Simulation summary

Compound, Symmetry, Case, Method, Remark, Result
B1 ScN, -, "niobium incorporated on the scandium sublattice, 1 in 16", optB88-vdW, doubtful: it includes the strain energy of another functional's geometry, substitution energy E_sub 1.3 eV
CaPbSn2Te3S, C2/m, -, HSE06 hybrid DFT, -, calculated E_gap 0.5 eV
Ge2 Mg3, P43212, "(100) face, 10.6 Å film", r2SCAN meta-GGA, -, work function Φ 3.8 eV
Cu2 Hg1 S1 Si1 Te3, Cm, "arsenic incorporated on the tellurium sublattice (site 1 of 2), 1 in 12", r2SCAN meta-GGA, -, substitution energy E_sub 0.5 eV